Compound & Space group & Case & Theory & Work function φ [eV] \\
\hline
BaCuSn & C2/m & (110) slab, slab thickness = 8.3 Å & HSE06 hybrid DFT & 2.50 \\
WPtAu & P4/nmm & (101) slab, slab thickness = 8.1 Å & r²SCAN+rVV10 & 5.16 \\